Relaxed structures from a DFT study of CH3 adsorbed on Si-terminated NbSi2(10-12) precovered with 9.8 Si per nm²

They can include metastable forms and reference structures, such as a clean host or a free molecule. Learned potentials proposed many of the starting structures, and made any amorphous part.

A slab (Nb27Si75), relaxed in rev-vdW-DF2 with the first 45 atoms held:
102
Lattice="14.3393 0 0 -4.658 10.7008 0 0 0 25" pbc="T T F"
Si 10.837 1.617 6
Si 6.56 2.243 6.037
Si -0.275 5.184 6
Si 9.787 5.81 6.037
Si 2.952 8.751 6
Si -1.325 9.377 6.037
Si 13.782 0.504 6.487
Si 2.67 4.071 6.487
Si 5.897 7.638 6.487
Nb 8.364 0.541 6.881
Si 4.105 1.081 6.863
Nb 11.592 4.108 6.881
Si 7.332 4.648 6.863
Nb 0.479 7.674 6.881
Si 10.559 8.215 6.863
Nb 0.284 2.986 7.313
Nb 3.511 6.553 7.313
Nb 6.738 10.12 7.313
Nb 1.702 0.082 7.744
Nb 4.929 3.648 7.744
Nb 8.156 7.215 7.744
Si 9.119 3.031 7.763
Si -1.993 6.598 7.763
Si 1.234 10.165 7.763
Si 12.238 1.901 8.138
Si 1.126 5.468 8.138
Si 4.353 9.035 8.138
Si 6.803 2.023 8.588
Si 2.526 2.649 8.626
Si 10.03 5.59 8.588
Si 5.753 6.216 8.626
Si -1.082 9.157 8.588
Si 8.981 9.783 8.626
Si 9.748 0.911 9.076
Si -1.364 4.478 9.076
Si 1.863 8.045 9.076
Nb 4.331 0.947 9.47
Si 0.071 1.487 9.451
Nb 7.558 4.514 9.47
Si 3.298 5.054 9.451
Nb 10.785 8.081 9.47
Si 6.525 8.621 9.451
Nb 10.589 3.393 9.901
Nb -0.523 6.96 9.901
Nb 2.704 10.526 9.901
Nb 12.012 0.467 10.35
Si 5.105 3.434 10.347
Nb 0.876 4.057 10.32
Si 8.314 7.003 10.347
Nb 4.112 7.622 10.319
Si -2.806 10.555 10.377
Si 8.166 2.307 10.74
Si 0.338 9.423 10.691
Si 11.387 5.859 10.753
Si 6 5.981 11.143
Si 2.741 2.392 11.178
Si 12.835 3.022 11.214
Si 1.731 6.589 11.175
Si 9.267 9.567 11.204
Si 4.962 10.163 11.176
Si -2.101 8.387 11.543
Si 5.702 1.285 11.687
Si 8.971 4.825 11.671
Si 10.304 1.807 11.901
Si -0.809 5.475 12.018
Nb 0.313 1.368 12.11
Nb 3.559 4.921 12.059
Nb 6.762 8.493 12.086
Si 2.52 9.048 12.117
Nb 3.354 0.183 12.517
Nb 9.737 7.355 12.527
Nb 6.546 3.76 12.569
Nb 7.958 0.805 12.825
Si 1.12 4.002 12.823
Nb 0.117 8.009 12.847
Nb 11.197 4.357 12.906
Si 4.235 7.374 12.918
Si 12.236 0.268 13.034
Si 4.203 2.643 13.196
Si 7.425 6.2 13.233
Si -4.082 9.871 13.606
Si 2.054 6.582 13.744
Si 4.913 9.716 13.706
Si 1.071 10.398 13.65
Si 12.914 2.592 13.76
Si -2.277 8.299 13.93
Si 10.57 2.08 14.212
Si 8.843 4.192 14.158
Si 5.159 5.277 14.241
Si -0.737 5.743 14.389
Si 8.24 8.772 14.365
Si 1.641 0.939 14.636
Si 11.136 6.269 14.641
Si 2.722 4.482 14.715
Si 5.916 7.663 14.758
Si 7.599 2.358 14.897
Si 0.581 3.019 14.929
Si 3.969 0.964 15.159
Si 8.904 6.509 15.205
Si -0.434 9.261 15.161
Si 5.396 3.053 15.354
Si 9.223 0.662 15.542

A slab (Nb27Si75), relaxed in rev-vdW-DF2 with the first 45 atoms held:
102
Lattice="14.3393 0 0 -4.658 10.7008 0 0 0 25" pbc="T T F"
Si 10.837 1.617 6
Si 6.56 2.243 6.037
Si -0.275 5.184 6
Si 9.787 5.81 6.037
Si 2.952 8.751 6
Si -1.325 9.377 6.037
Si 13.782 0.504 6.487
Si 2.67 4.071 6.487
Si 5.897 7.638 6.487
Nb 8.364 0.541 6.881
Si 4.105 1.081 6.863
Nb 11.592 4.108 6.881
Si 7.332 4.648 6.863
Nb 0.479 7.674 6.881
Si 10.559 8.215 6.863
Nb 0.284 2.986 7.313
Nb 3.511 6.553 7.313
Nb 6.738 10.12 7.313
Nb 1.702 0.082 7.744
Nb 4.929 3.648 7.744
Nb 8.156 7.215 7.744
Si 9.119 3.031 7.763
Si -1.993 6.598 7.763
Si 1.234 10.165 7.763
Si 12.238 1.901 8.138
Si 1.126 5.468 8.138
Si 4.353 9.035 8.138
Si 6.803 2.023 8.588
Si 2.526 2.649 8.626
Si 10.03 5.59 8.588
Si 5.753 6.216 8.626
Si -1.082 9.157 8.588
Si 8.981 9.783 8.626
Si 9.748 0.911 9.076
Si -1.364 4.478 9.076
Si 1.863 8.045 9.076
Nb 4.331 0.947 9.47
Si 0.071 1.487 9.451
Nb 7.558 4.514 9.47
Si 3.298 5.054 9.451
Nb 10.785 8.081 9.47
Si 6.525 8.621 9.451
Nb 10.589 3.393 9.901
Nb -0.523 6.96 9.901
Nb 2.704 10.526 9.901
Nb 12.007 0.478 10.338
Si 5.091 3.446 10.333
Nb 0.875 4.048 10.329
Si 8.277 6.988 10.304
Nb 4.117 7.615 10.338
Si -2.787 10.569 10.396
Si 8.166 2.304 10.722
Si 11.402 5.851 10.711
Si 0.335 9.402 10.723
Si 9.276 9.584 11.1
Si 2.739 2.377 11.172
Si 12.826 3.03 11.203
Si 6.028 6.005 11.181
Si 1.713 6.595 11.203
Si 4.974 10.143 11.17
Si 8.97 4.847 11.624
Si 5.745 1.304 11.678
Si -2.193 8.45 11.657
Si 10.299 1.831 11.871
Si -0.755 5.426 11.967
Nb 0.262 1.341 12.119
Nb 3.541 4.917 12.083
Nb 6.815 8.498 12.11
Si 2.55 9.031 12.122
Nb 9.754 7.323 12.386
Nb 6.538 3.78 12.505
Nb 3.437 0.187 12.561
Nb 8.028 0.819 12.835
Si 1.111 3.909 12.862
Nb 0.024 8.036 12.947
Si 12.126 0.356 12.971
Nb 11.178 4.455 12.956
Si 4.254 7.364 12.97
Si 4.243 2.639 13.161
Si 7.522 6.234 13.37
Si 9.293 9.648 13.529
Si -2.373 6.9 13.618
Si 1.202 10.414 13.594
Si 5.061 9.723 13.712
Si 12.91 2.679 13.76
Si 2.054 6.632 13.775
Si 8.763 3.869 13.959
Si 10.574 2.055 14.213
Si 5.189 5.258 14.201
Si 1.474 0.499 14.298
Si -0.507 5.503 14.385
Si -1.956 9.124 14.566
Si 2.672 4.424 14.726
Si 9.678 5.942 14.736
Si 5.959 7.572 14.771
Si 0.627 2.646 14.915
Si 7.649 2.193 15.043
Si 3.709 1.397 15.233
Si 5.519 3.093 15.265
Si 10.174 8.236 15.252
Si 0.035 9.848 15.535
Si 9.352 0.551 15.576

A slab (Nb27Si75), relaxed in rev-vdW-DF2 with the first 45 atoms held:
102
Lattice="14.3393 0 0 -4.658 10.7008 0 0 0 25" pbc="T T F"
Si 10.837 1.617 6
Si 6.56 2.243 6.037
Si -0.275 5.184 6
Si 9.787 5.81 6.037
Si 2.952 8.751 6
Si -1.325 9.377 6.037
Si 13.782 0.504 6.487
Si 2.67 4.071 6.487
Si 5.897 7.638 6.487
Nb 8.364 0.541 6.881
Si 4.105 1.081 6.863
Nb 11.592 4.108 6.881
Si 7.332 4.648 6.863
Nb 0.479 7.674 6.881
Si 10.559 8.215 6.863
Nb 0.284 2.986 7.313
Nb 3.511 6.553 7.313
Nb 6.738 10.12 7.313
Nb 1.702 0.082 7.744
Nb 4.929 3.648 7.744
Nb 8.156 7.215 7.744
Si 9.119 3.031 7.763
Si -1.993 6.598 7.763
Si 1.234 10.165 7.763
Si 12.238 1.901 8.138
Si 1.126 5.468 8.138
Si 4.353 9.035 8.138
Si 6.803 2.023 8.588
Si 2.526 2.649 8.626
Si 10.03 5.59 8.588
Si 5.753 6.216 8.626
Si -1.082 9.157 8.588
Si 8.981 9.783 8.626
Si 9.748 0.911 9.076
Si -1.364 4.478 9.076
Si 1.863 8.045 9.076
Nb 4.331 0.947 9.47
Si 0.071 1.487 9.451
Nb 7.558 4.514 9.47
Si 3.298 5.054 9.451
Nb 10.785 8.081 9.47
Si 6.525 8.621 9.451
Nb 10.589 3.393 9.901
Nb -0.523 6.96 9.901
Nb 2.704 10.526 9.901
Nb 12.01 0.478 10.326
Si 5.07 3.432 10.323
Nb 0.889 4.057 10.341
Si 8.324 7.025 10.342
Si -2.824 10.548 10.312
Nb 4.106 7.637 10.357
Si 8.222 2.26 10.685
Si 11.463 5.845 10.699
Si 0.286 9.433 10.707
Si 5.985 5.995 11.143
Si 2.75 2.424 11.207
Si 12.859 3.04 11.205
Si 1.703 6.639 11.212
Si 9.241 9.532 11.172
Si 4.944 10.169 11.17
Si 8.961 4.897 11.592
Si 5.726 1.319 11.681
Si -2.158 8.384 11.682
Si 2.456 9.011 11.972
Nb 0.299 1.328 12.077
Si 10.418 1.864 12.099
Nb 3.538 4.959 12.12
Nb 6.784 8.514 12.06
Si -0.666 5.469 12.207
Nb 3.348 0.181 12.372
Nb 6.552 3.79 12.411
Nb 9.769 7.312 12.554
Si 12.246 0.327 12.95
Nb 7.974 0.853 12.888
Si 1.256 3.742 12.934
Nb 11.142 4.416 12.857
Nb 0.066 8.098 12.946
Si 4.29 7.452 12.979
Si 7.354 6.191 13.226
Si 4.193 2.652 13.268
Si -3.579 9.762 13.309
Si 8.89 3.24 13.447
Si 1.59 5.984 13.632
Si 5.464 10.296 13.638
Si -2.227 6.712 13.716
Si 5.556 0.083 13.823
Si 12.899 2.837 13.767
Si 5.035 5.147 14.279
Si 8.298 8.716 14.277
Si 2.557 9.07 14.384
Si 13.948 0.328 14.702
Si 5.991 7.684 14.722
Si -1.57 9.798 14.714
Si 9.36 5.85 14.819
Si 0.57 2.556 14.944
Si 7.123 4.347 15.121
Si 4.01 1.26 15.206
Si 8.204 2.143 15.429
Si 10.34 3.719 15.397
Si 1.284 7.333 15.492
Si -1.088 7.677 15.532
Si 4.16 10.465 15.58

A slab (CH3Nb27Si75), relaxed in rev-vdW-DF2 with the first 45 atoms held:
106
Lattice="14.3393 0 0 -4.658 10.7008 0 0 0 25" pbc="T T F"
Si 10.837 1.617 6
Si 6.56 2.243 6.037
Si -0.275 5.184 6
Si 9.787 5.81 6.037
Si 2.952 8.751 6
Si -1.325 9.377 6.037
Si 13.782 0.504 6.487
Si 2.67 4.071 6.487
Si 5.897 7.638 6.487
Nb 8.364 0.541 6.881
Si 4.105 1.081 6.863
Nb 11.592 4.108 6.881
Si 7.332 4.648 6.863
Nb 0.479 7.674 6.881
Si 10.559 8.215 6.863
Nb 0.284 2.986 7.313
Nb 3.511 6.553 7.313
Nb 6.738 10.12 7.313
Nb 1.702 0.082 7.744
Nb 4.929 3.648 7.744
Nb 8.156 7.215 7.744
Si 9.119 3.031 7.763
Si -1.993 6.598 7.763
Si 1.234 10.165 7.763
Si 12.238 1.901 8.138
Si 1.126 5.468 8.138
Si 4.353 9.035 8.138
Si 6.803 2.023 8.588
Si 2.526 2.649 8.626
Si 10.03 5.59 8.588
Si 5.753 6.216 8.626
Si -1.082 9.157 8.588
Si 8.981 9.783 8.626
Si 9.748 0.911 9.076
Si -1.364 4.478 9.076
Si 1.863 8.045 9.076
Nb 4.331 0.947 9.47
Si 0.071 1.487 9.451
Nb 7.558 4.514 9.47
Si 3.298 5.054 9.451
Nb 10.785 8.081 9.47
Si 6.525 8.621 9.451
Nb 10.589 3.393 9.901
Nb -0.523 6.96 9.901
Nb 2.704 10.526 9.901
Nb 12.001 0.483 10.346
Si 5.09 3.441 10.323
Si 8.294 7.018 10.313
Si -2.824 10.546 10.313
Nb 0.89 4.063 10.399
Nb 4.109 7.624 10.377
Si 8.216 2.282 10.699
Si 11.429 5.851 10.683
Si 0.305 9.414 10.711
Si 2.791 2.406 11.075
Si 6.005 5.999 11.135
Si 9.239 9.579 11.143
Si 12.87 3.075 11.224
Si 1.718 6.637 11.207
Si 4.936 10.149 11.192
Si 5.757 1.337 11.621
Si 8.931 4.904 11.605
Si -2.113 8.414 11.659
Si 2.496 9.025 12.02
Nb 0.271 1.335 12.105
Si 10.426 1.878 12.104
Nb 3.549 4.911 12.066
Si -0.795 5.482 12.126
Nb 6.792 8.506 12.084
Nb 3.357 0.207 12.369
Nb 9.817 7.377 12.392
Nb 6.484 3.821 12.478
Nb 7.928 0.873 12.934
Nb 11.095 4.48 12.879
Si 12.148 0.313 13.022
Si 4.217 7.357 13.028
Nb 0.11 8.031 12.975
Si 1.787 3.206 13.162
Si 4.239 2.575 13.277
Si 7.373 6.208 13.272
Si -3.557 9.745 13.299
Si 8.947 3.236 13.432
Si 1.27 5.558 13.409
Si 0.96 10.443 13.557
Si 12.846 2.849 13.723
Si -2.277 6.748 13.693
Si 5.322 10.167 13.682
Si 5.138 5.308 14.22
Si 8.443 8.583 14.319
Si 2.484 8.383 14.501
Si 13.916 0.249 14.672
Si 9.337 6.144 14.661
Si 6.044 7.795 14.727
Si -1.476 9.694 14.678
Si 7.213 3.116 14.93
Si 0.413 2.485 15.012
Si 4.102 1.155 15.247
Si 6.636 0.92 15.394
Si 1.079 6.747 15.417
Si 9.744 4.015 15.611
Si -1.153 7.567 15.555
Si 3.758 10.068 15.631
C 4.573 5.039 16.006
H 4.154 4.028 16.137
H 3.798 5.779 16.26
H 5.418 5.173 16.698

A slab (CH3Nb27Si75), relaxed in rev-vdW-DF2 with the first 45 atoms held:
106
Lattice="14.3393 0 0 -4.658 10.7008 0 0 0 25" pbc="T T F"
Si 10.837 1.617 6
Si 6.56 2.243 6.037
Si -0.275 5.184 6
Si 9.787 5.81 6.037
Si 2.952 8.751 6
Si -1.325 9.377 6.037
Si 13.782 0.504 6.487
Si 2.67 4.071 6.487
Si 5.897 7.638 6.487
Nb 8.364 0.541 6.881
Si 4.105 1.081 6.863
Nb 11.592 4.108 6.881
Si 7.332 4.648 6.863
Nb 0.479 7.674 6.881
Si 10.559 8.215 6.863
Nb 0.284 2.986 7.313
Nb 3.511 6.553 7.313
Nb 6.738 10.12 7.313
Nb 1.702 0.082 7.744
Nb 4.929 3.648 7.744
Nb 8.156 7.215 7.744
Si 9.119 3.031 7.763
Si -1.993 6.598 7.763
Si 1.234 10.165 7.763
Si 12.238 1.901 8.138
Si 1.126 5.468 8.138
Si 4.353 9.035 8.138
Si 6.803 2.023 8.588
Si 2.526 2.649 8.626
Si 10.03 5.59 8.588
Si 5.753 6.216 8.626
Si -1.082 9.157 8.588
Si 8.981 9.783 8.626
Si 9.748 0.911 9.076
Si -1.364 4.478 9.076
Si 1.863 8.045 9.076
Nb 4.331 0.947 9.47
Si 0.071 1.487 9.451
Nb 7.558 4.514 9.47
Si 3.298 5.054 9.451
Nb 10.785 8.081 9.47
Si 6.525 8.621 9.451
Nb 10.589 3.393 9.901
Nb -0.523 6.96 9.901
Nb 2.704 10.526 9.901
Nb 12.002 0.487 10.334
Si 5.075 3.451 10.314
Si 8.294 7.014 10.313
Si -2.828 10.546 10.315
Nb 0.892 4.054 10.384
Nb 4.109 7.627 10.355
Si 8.226 2.281 10.673
Si 11.439 5.845 10.703
Si 0.29 9.415 10.711
Si 2.775 2.406 11.113
Si 9.233 9.576 11.147
Si 4.95 10.134 11.147
Si 12.864 3.076 11.236
Si 6.006 6.005 11.156
Si 1.722 6.617 11.213
Si 5.745 1.343 11.606
Si 8.945 4.895 11.626
Si -2.133 8.406 11.673
Si 2.482 8.989 11.981
Nb 0.271 1.339 12.108
Si 10.412 1.872 12.104
Nb 3.583 4.931 12.148
Si -0.761 5.475 12.148
Nb 6.77 8.498 12.098
Nb 3.358 0.202 12.367
Nb 6.559 3.783 12.402
Nb 9.792 7.382 12.407
Nb 7.942 0.835 12.825
Nb 11.098 4.448 12.88
Si 12.178 0.329 12.985
Si 4.279 7.425 12.993
Nb 0.092 8.048 12.972
Si 1.627 3.385 13.081
Si 4.228 2.612 13.245
Si 7.452 6.195 13.274
Si -3.567 9.767 13.31
Si 8.86 3.163 13.472
Si 1.331 5.688 13.505
Si 5.343 10.276 13.649
Si 0.953 10.517 13.568
Si -2.309 6.723 13.729
Si 12.844 2.829 13.759
Si 5.231 5.179 14.314
Si 8.338 8.659 14.302
Si 2.501 8.59 14.444
Si 13.914 0.271 14.704
Si -1.504 9.756 14.704
Si 9.456 6.533 14.845
Si 6.032 7.641 14.773
Si 0.461 2.506 15.008
Si 6.938 3.632 15.086
Si 4.112 1.23 15.227
Si 6.691 1.269 15.204
Si 9.264 4.319 15.492
Si 1.153 6.926 15.469
Si -1.128 7.622 15.535
Si 3.755 10.32 15.537
H 10.062 2.535 17.014
C 10.105 3.634 17.03
H 11.157 3.951 17.049
H 9.602 3.997 17.938

A slab (CH3Nb27Si75), relaxed in rev-vdW-DF2 with the first 45 atoms held:
106
Lattice="14.3393 0 0 -4.658 10.7008 0 0 0 25" pbc="T T F"
Si 10.837 1.617 6
Si 6.56 2.243 6.037
Si -0.275 5.184 6
Si 9.787 5.81 6.037
Si 2.952 8.751 6
Si -1.325 9.377 6.037
Si 13.782 0.504 6.487
Si 2.67 4.071 6.487
Si 5.897 7.638 6.487
Nb 8.364 0.541 6.881
Si 4.105 1.081 6.863
Nb 11.592 4.108 6.881
Si 7.332 4.648 6.863
Nb 0.479 7.674 6.881
Si 10.559 8.215 6.863
Nb 0.284 2.986 7.313
Nb 3.511 6.553 7.313
Nb 6.738 10.12 7.313
Nb 1.702 0.082 7.744
Nb 4.929 3.648 7.744
Nb 8.156 7.215 7.744
Si 9.119 3.031 7.763
Si -1.993 6.598 7.763
Si 1.234 10.165 7.763
Si 12.238 1.901 8.138
Si 1.126 5.468 8.138
Si 4.353 9.035 8.138
Si 6.803 2.023 8.588
Si 2.526 2.649 8.626
Si 10.03 5.59 8.588
Si 5.753 6.216 8.626
Si -1.082 9.157 8.588
Si 8.981 9.783 8.626
Si 9.748 0.911 9.076
Si -1.364 4.478 9.076
Si 1.863 8.045 9.076
Nb 4.331 0.947 9.47
Si 0.071 1.487 9.451
Nb 7.558 4.514 9.47
Si 3.298 5.054 9.451
Nb 10.785 8.081 9.47
Si 6.525 8.621 9.451
Nb 10.589 3.393 9.901
Nb -0.523 6.96 9.901
Nb 2.704 10.526 9.901
Nb 12.002 0.487 10.334
Si 5.075 3.451 10.314
Si 8.294 7.013 10.313
Si -2.828 10.546 10.315
Nb 0.891 4.055 10.386
Nb 4.109 7.627 10.355
Si 8.226 2.281 10.673
Si 11.439 5.845 10.703
Si 0.29 9.415 10.711
Si 2.775 2.406 11.11
Si 9.233 9.576 11.147
Si 4.95 10.134 11.148
Si 12.864 3.076 11.235
Si 6.006 6.005 11.155
Si 1.722 6.617 11.213
Si 5.746 1.342 11.605
Si 8.945 4.895 11.626
Si -2.133 8.406 11.672
Si 2.483 8.99 11.982
Nb 0.27 1.34 12.108
Si 10.412 1.872 12.105
Nb 3.583 4.931 12.148
Si -0.763 5.476 12.148
Nb 6.77 8.498 12.099
Nb 3.358 0.202 12.368
Nb 6.558 3.783 12.402
Nb 9.793 7.382 12.407
Nb 7.942 0.836 12.826
Nb 11.098 4.449 12.879
Si 12.177 0.329 12.986
Si 4.277 7.424 12.993
Nb 0.093 8.049 12.972
Si 1.641 3.372 13.088
Si 4.23 2.61 13.246
Si 7.449 6.194 13.275
Si -3.567 9.765 13.312
Si 8.86 3.163 13.472
Si 1.327 5.68 13.499
Si 5.342 10.274 13.649
Si 0.953 10.515 13.568
Si -2.308 6.724 13.726
Si 12.844 2.828 13.756
Si 5.231 5.179 14.315
Si 8.34 8.66 14.302
Si 2.498 8.581 14.444
Si 13.915 0.27 14.704
Si -1.501 9.755 14.703
Si 9.44 6.526 14.841
Si 6.031 7.644 14.773
Si 0.457 2.508 15.009
Si 6.937 3.626 15.085
Si 4.113 1.229 15.229
Si 6.691 1.264 15.206
Si 9.262 4.313 15.494
Si 1.147 6.916 15.465
Si -1.131 7.62 15.535
Si 3.751 10.312 15.536
H 10.088 2.524 16.996
C 10.106 3.624 17.029
H 11.151 3.964 17.063
H 9.587 3.96 17.939

A slab (Nb27Si75), relaxed in rev-vdW-DF2 with the first 45 atoms held:
102
Lattice="14.3393 0 0 -4.658 10.7008 0 0 0 25" pbc="T T F"
Si 10.837 1.617 6
Si 6.56 2.243 6.037
Si -0.275 5.184 6
Si 9.787 5.81 6.037
Si 2.952 8.751 6
Si -1.325 9.377 6.037
Si 13.782 0.504 6.487
Si 2.67 4.071 6.487
Si 5.897 7.638 6.487
Nb 8.364 0.541 6.881
Si 4.105 1.081 6.863
Nb 11.592 4.108 6.881
Si 7.332 4.648 6.863
Nb 0.479 7.674 6.881
Si 10.559 8.215 6.863
Nb 0.284 2.986 7.313
Nb 3.511 6.553 7.313
Nb 6.738 10.12 7.313
Nb 1.702 0.082 7.744
Nb 4.929 3.648 7.744
Nb 8.156 7.215 7.744
Si 9.119 3.031 7.763
Si -1.993 6.598 7.763
Si 1.234 10.165 7.763
Si 12.238 1.901 8.138
Si 1.126 5.468 8.138
Si 4.353 9.035 8.138
Si 6.803 2.023 8.588
Si 2.526 2.649 8.626
Si 10.03 5.59 8.588
Si 5.753 6.216 8.626
Si -1.082 9.157 8.588
Si 8.981 9.783 8.626
Si 9.748 0.911 9.076
Si -1.364 4.478 9.076
Si 1.863 8.045 9.076
Nb 4.331 0.947 9.47
Si 0.071 1.487 9.451
Nb 7.558 4.514 9.47
Si 3.298 5.054 9.451
Nb 10.785 8.081 9.47
Si 6.525 8.621 9.451
Nb 10.589 3.393 9.901
Nb -0.523 6.96 9.901
Nb 2.704 10.526 9.901
Nb 12.002 0.489 10.344
Si 5.068 3.443 10.307
Si 8.297 7.013 10.318
Si -2.827 10.548 10.316
Nb 0.891 4.061 10.391
Nb 4.11 7.629 10.361
Si 8.227 2.286 10.674
Si 11.433 5.848 10.7
Si 0.297 9.413 10.71
Si 2.773 2.405 11.105
Si 5.994 5.995 11.133
Si 9.231 9.576 11.148
Si 12.865 3.076 11.228
Si 1.725 6.621 11.213
Si 4.947 10.144 11.158
Si 5.747 1.336 11.601
Si 8.946 4.878 11.616
Si -2.119 8.412 11.662
Si 2.495 9 11.993
Nb 0.268 1.34 12.11
Si 10.407 1.89 12.133
Nb 3.578 4.921 12.144
Si -0.769 5.481 12.147
Nb 6.77 8.504 12.104
Nb 3.362 0.201 12.367
Nb 6.542 3.775 12.377
Nb 9.8 7.379 12.408
Nb 7.94 0.867 12.837
Nb 11.087 4.477 12.901
Si 12.171 0.324 12.999
Si 4.263 7.412 13.006
Nb 0.103 8.046 12.971
Si 1.685 3.319 13.123
Si 7.325 6.177 13.234
Si 4.243 2.6 13.251
Si -3.554 9.756 13.302
Si 8.865 3.233 13.514
Si 1.314 5.646 13.479
Si 0.967 10.503 13.563
Si 12.844 2.851 13.742
Si -2.272 6.754 13.7
Si 5.33 10.269 13.654
Si 8.359 8.567 14.329
Si 5.245 5.119 14.354
Si 2.486 8.546 14.458
Si 9.326 6.167 14.63
Si 13.909 0.219 14.686
Si -1.471 9.739 14.692
Si 6.017 7.644 14.786
Si 0.43 2.462 15.007
Si 7.027 3.589 15.079
Si 4.119 1.223 15.242
Si 6.682 1.245 15.217
Si 1.14 6.877 15.453
Si -1.129 7.609 15.545
Si 3.738 10.293 15.53
Si 9.54 4.086 15.717
